EV93 gives InTe2 (P-3m1, #164) (under biaxial strain of -0.5% in the (10-10) plane) a density of states within about 0.2 eV of the Fermi energy of 0.589 states/eV per atom and a mean Fermi speed of 7.005 10⁵ m/s. DFT (PBEsol) predicts that TiCo4Ir3 (I4/mmm) (at 9 GPa) has a lattice parameter along the a axis of 4.188 Å, a c lattice constant of 10.98 Å, a density ρ of 14.84 g/cm³ and an average nearest-neighbor distance of 2.486 Å. DFT (PBEsol) gives CdTiO3 (Pmc21, #26) a relative energy E_rel (reference: Pna21 structure) of 0.13 meV atom⁻¹. MACE-MPA-0 (machine-learned potential) gives TaWIr6 (P-6m2, #187) an atomic volume of 15 Å³ per atom. PET-MAD-S 1.6 (machine-learned potential) predicts that MgAt2 (I-42d, #122) (remark: doubtful: it relaxed to a cell whose proportions differ from the given one's by over 8%) has a bulk elastic modulus of 10 GPa. EAM (force field) predicts that μ-Ta7Ni6 has an elastic modulus C44 of 21.84 GPa, a Voigt-Reuss-Hill Poisson ratio ν_VRH of 0.375, a polycrystalline P-wave velocity of 3.747 km s⁻¹, a S-wave velocity of the polycrystalline material of 1.676 km s⁻¹ and a θ_D^el of 232.2 K. SG4 gives C18H8N4O2 (C2/m, #12) (at 1.5 gigapascals) (remark: doubtful) an electron effective mass m* of 1.44 mₑ. SevenNet-0 (machine-learned potential) predicts that Cu2Cr3NbS8 (R-3m, #166) has a formation energy per atom of -0.7 eV atom⁻¹. HSE06 hybrid DFT predicts that Sr2PtAg (R3m, #160) has a formation energy per atom of -0.5 eV atom⁻¹. r2SCAN meta-GGA gives Ti3VO8 (Pm) a maximum site-projected spin moment of 0.942 μB. r2SCAN meta-GGA predicts that HfWTi2Si4 (Pmm2, #25) has a lattice parameter along the a axis of 3.066 Å, a lattice constant b of 8.189 Å, a c lattice constant of 4.922 Å, a density ρ of 7.667 g/cm³, an average nearest-neighbor distance of 2.623 Å and a d_min(Ti–first shell) of 2.585 Å. HSE06 hybrid DFT predicts that CoNiRu6 (Cmmm, #65) (remark: doubtful: it includes the strain energy of another functional's geometry) has a formation energy per atom of 0.3 eV atom⁻¹. r2SCAN meta-GGA predicts that Ag2Bi2SeS5 (Cm, #8) (at 3 gigapascals) (remark: doubtful: the average over energy may be far from the value at the Fermi level itself, and can even change the other way) has a density of states within about 0.2 eV of the Fermi energy of 0.455 states/eV per atom. DFT (PBEsol) predicts that BaCaTiSe4 (P21/m) (remark: doubtful) has a harmonic mean of the directional hole effective masses of 1.036 mₑ. r2SCAN+rVV10 predicts that RuCu4Ni4 (I4/mmm) has a density of states within about 0.2 eV of the Fermi energy of 0.795 states/eV per atom, a near-E_F spin polarization of -57.73 % and a maximum site-projected spin moment of 1.609 μB. DFT (PBEsol) predicts that Zr6Co4AgAu (I4/mmm) (+1% uniaxial strain along [001], other dimensions held) has a calculated bandgap of 0.0 eV.